Computed values

Compound  Space group  System  Theory  Remark  Result
Mn1 Se4 Y2  I4₁/amd  Fe at the Mn position, 1 in 4  PBEsol  -  net μ_spin per cell 19.08 Bohr magnetons; maximum site-projected spin moment 4.262 Bohr magnetons
O7 P1 Sr2 V1  Cm  Na at the Sr position, 1 in 6  PBEsol  -  net μ_spin per cell 1 Bohr magnetons; maximum site-projected spin moment 0.121 Bohr magnetons
Ag6 F8 Sr1  R3̄  O at the F position (7-fold site), 1 in 24  r²SCAN  -  net μ_spin per cell 1 Bohr magnetons; maximum site-projected spin moment 0.318 Bohr magnetons
Cr1 Ga3  P4₂/mnm  neutral vacant Ga site (2-fold site), 32-atom cell  SCAN+rVV10  doubtful  net μ_spin per cell 3 Bohr magnetons; maximum site-projected spin moment 1.855 Bohr magnetons
Hg3ZnTe4  R3m  V substituting for Zn, 1 in 4  r²SCAN  -  net μ_spin per cell 2.926 Bohr magnetons; maximum site-projected spin moment 2.626 Bohr magnetons
fergusonite LuNbO₄  -  P at the O position (4-fold site), 12.5% P  TM  -  net μ_spin per cell 1 Bohr magnetons; maximum site-projected spin moment 0.286 Bohr magnetons
Cs2UO4  Cmmm  neutral U vacancy, 28-atom cell  r²SCAN+SOC  doubtful: the moment doesn't fit the electron count, so bands are partly filled on this k-mesh  net μ_spin per cell 5.249 Bohr magnetons; maximum site-projected spin moment 0.793 Bohr magnetons; largest single-atom μ_orb (magnitude) 0.044 Bohr magnetons
Ba1 Co1 O8 S2  R3̄  neutral vacant Ba site, 48-atom cell  HLE16  doubtful: the moment doesn't fit the electron count, so bands are partly filled on this k-mesh  net μ_spin per cell 6.838 Bohr magnetons; maximum site-projected spin moment 2.796 Bohr magnetons